Q: What does DFT-PBEsol give for TiCu4Al3 (P4/mmm)?
A: The electronic DOS in a window of about ±0.2 eV centered on the Fermi energy is 0.331 states/eV per atom, the Hill shear modulus is 61.01 GPa, the Young's modulus E in the Hill approximation is 159.5 GPa, the C11 is 256.5 GPa, the C12 is 44.95 GPa and the C13 is 116.6 GPa.

Task: estimate the DFT (LDA) result for cubic Hf2RuPd (Fm-3m).
Answer: electronic DOS in a window of about ±0.2 eV centered on the Fermi energy 0.751 states/eV per atom and average Fermi velocity 4.706 10⁵ m/s

Task: estimate the OFR2 result for hexagonal V3N (P6322).
Answer: electronic DOS in a window of about ±0.2 eV centered on the Fermi energy 1.125 states/eV per atom

Task: estimate the rVV10 result for hexagonal HfTe2 (P63mc).
Answer: electronic DOS in a window of about ±0.2 eV centered on the Fermi energy 0.276 states/eV per atom

Q: What does DFT-HSE06 give for tetragonal SrHgIn2Ge (I4mm) (-2.4% biaxial strain in the (110) plane)?
A: The electronic DOS in a window of about ±0.2 eV centered on the Fermi energy is 0.224 states/eV per atom, the E_strained − E_unstrained is 5.794 meV atom⁻¹ and the average in-plane stress (tensile positive) is -1.495 GPa.

Task: estimate the DFT-r2SCAN result for Re3Si4 (I4/mmm) (on the lattice of Mn3Si4).
Answer: electronic DOS in a window of about ±0.2 eV centered on the Fermi energy 0.268 states/eV per atom

Q: What does AM05 give for hexagonal Ni2C (P-62m)?
A: The electronic DOS in a window of about ±0.2 eV centered on the Fermi energy is 0.386 states/eV per atom.

Q: What does DFT-r2SCAN give for orthorhombic MoTi3CN (Amm2)?
A: The electronic DOS in a window of about ±0.2 eV centered on the Fermi energy is 0.533 states/eV per atom.

Q: What does r2SCAN+SOC give for Y2Zn6Ga (P-3m1)?
A: The electronic DOS in a window of about ±0.2 eV centered on the Fermi energy is 0.528 states/eV per atom.

Task: estimate the DFT-r2SCAN result for orthorhombic NbZrW (Imma).
Answer: electronic DOS in a window of about ±0.2 eV centered on the Fermi energy 0.760 states/eV per atom, direction-averaged ωp 3.729 eV and mean ρ0 × λ over crystal directions 14.65 10⁻¹⁶ Ω m²

Q: What does HISS give for HfS (P63/mmc)?
A: The electronic DOS in a window of about ±0.2 eV centered on the Fermi energy is 0.267 states/eV per atom and the average Fermi velocity is 5.416 10⁵ m/s.

Task: estimate the OFR2 result for Mg3Zr2 (R-3m) (+3% biaxial strain in the (0001) plane).
Answer: electronic DOS in a window of about ±0.2 eV centered on the Fermi energy 0.631 states/eV per atom, E_strained − E_unstrained 14.94 meV atom⁻¹ and average in-plane stress (tensile positive) 3.611 GPa

Task: estimate the DFT-HSE06 result for tetragonal PdNiSn4 (P4/mmm) (at 6 GPa).
Answer: electronic DOS in a window of about ±0.2 eV centered on the Fermi energy 0.305 states/eV per atom

Task: estimate the vdW-DF-cx result for tetragonal Sr2AgAu4Sb3 (P-4m2).
Answer: electronic DOS in a window of about ±0.2 eV centered on the Fermi energy 0.321 states/eV per atom

Q: What does DFT-HSE06 give for PtRu3 (Pm-3m)?
A: The electronic DOS in a window of about ±0.2 eV centered on the Fermi energy is 0.741 states/eV per atom and the average Fermi velocity is 7.538 10⁵ m/s.

Q: What does DFT-HSE06 give for monoclinic AgPt5 (C2/m)?
A: The electronic DOS in a window of about ±0.2 eV centered on the Fermi energy is 0.794 states/eV per atom.

Task: estimate the AM05 result for tetragonal PtSn2 (I4/mcm).
Answer: electronic DOS in a window of about ±0.2 eV centered on the Fermi energy 0.500 states/eV per atom

Q: What does DFT-HSE06 give for rhombohedral Lu2TeS (R-3m)?
A: The electronic DOS in a window of about ±0.2 eV centered on the Fermi energy is 0.229 states/eV per atom and the average Fermi velocity is 4.175 10⁵ m/s.

Task: estimate the vdW-DF-cx result for cubic Zr6PdIn (Pm-3).
Answer: electronic DOS in a window of about ±0.2 eV centered on the Fermi energy 1.157 states/eV per atom

Q: What does DFT-r2SCAN give for AgLaRu2Ge2 (P4mm)?
A: The electronic DOS in a window of about ±0.2 eV centered on the Fermi energy is 0.280 states/eV per atom, the direction-averaged ωp is 2.108 eV, the basal-plane Drude plasma energy ħω_p is 2.408 eV, the intraband plasma frequency ωp (E ∥ c) is 1.319 eV, the mean ρ0 × λ over crystal directions is 37.51 10⁻¹⁶ Ω m² and the ρ0λ within the basal plane is 29.34 10⁻¹⁶ Ω m².

Task: estimate the HSEsol result for Cd4Co (I4/m) (+1.5% biaxial strain in the (001) plane).
Answer: electronic DOS in a window of about ±0.2 eV centered on the Fermi energy 0.260 states/eV per atom, E_strained − E_unstrained 2.346 meV atom⁻¹ and average in-plane stress (tensile positive) 1.290 GPa

Q: What does MS-PBEl give for cubic ZrAu2Al (Fm-3m)?
A: The electronic DOS in a window of about ±0.2 eV centered on the Fermi energy is 0.322 states/eV per atom and the average Fermi velocity is 7.458 10⁵ m/s.

Q: What does DFT-PBEsol give for cubic SrAu4Sb (F-43m)?
A: The electronic DOS in a window of about ±0.2 eV centered on the Fermi energy is 0.340 states/eV per atom, the Hill shear modulus is 26.08 GPa, the Young's modulus E in the Hill approximation is 72.30 GPa, the C11 is 134.8 GPa, the C12 is 91.05 GPa and the C44 is 29.35 GPa.

Task: estimate the DFT-r2SCAN result for tetragonal ScPd2Cu (P4/mmm).
Answer: electronic DOS in a window of about ±0.2 eV centered on the Fermi energy 0.338 states/eV per atom, average Fermi velocity 2.882 10⁵ m/s, Hill shear modulus 59.37 GPa, Young's modulus E in the Hill approximation 157.4 GPa, C11 211.5 GPa and C12 119.5 GPa

Q: What does HISS give for tetragonal CuAg2In (I4/mmm)?
A: The electronic DOS in a window of about ±0.2 eV centered on the Fermi energy is 0.257 states/eV per atom and the average Fermi velocity is 14.11 10⁵ m/s.

Q: What does TM give for monoclinic Cu2ZnSnSe3Te (Cm) (+2.4% biaxial strain in the (001) plane, other dimensions held)?
A: The electronic DOS in a window of about ±0.2 eV centered on the Fermi energy is 0.078 states/eV per atom.

Q: What does DFT-r2SCAN give for MoRuHg (I4mm) (on the lattice of MoRuAu)?
A: The electronic DOS in a window of about ±0.2 eV centered on the Fermi energy is 0.561 states/eV per atom and the average Fermi velocity is 3.536 10⁵ m/s.

Task: estimate the DFT (LDA) result for Sc3WO (Pm-3m).
Answer: electronic DOS in a window of about ±0.2 eV centered on the Fermi energy 0.517 states/eV per atom, Hill shear modulus 76.66 GPa, Young's modulus E in the Hill approximation 195.8 GPa, C11 224.6 GPa, C12 106.8 GPa and C44 91.44 GPa

Task: estimate the HISS result for hexagonal TaInSe2 (P-6m2).
Answer: electronic DOS in a window of about ±0.2 eV centered on the Fermi energy 0.341 states/eV per atom and average Fermi velocity 6.111 10⁵ m/s

Q: What does vdW-DF3-opt2 give for TiHfSb (I4/mmm) (on the lattice of TiTaSb)?
A: The electronic DOS in a window of about ±0.2 eV centered on the Fermi energy is 0.997 states/eV per atom.

Task: estimate the r2SCAN-L result for cubic HfZn3 (Pm-3m).
Answer: electronic DOS in a window of about ±0.2 eV centered on the Fermi energy 0.602 states/eV per atom and average Fermi velocity 4.952 10⁵ m/s

Task: estimate the DFT-HSE06 result for orthorhombic Pd5Hg (Cmmm).
Answer: electronic DOS in a window of about ±0.2 eV centered on the Fermi energy 0.660 states/eV per atom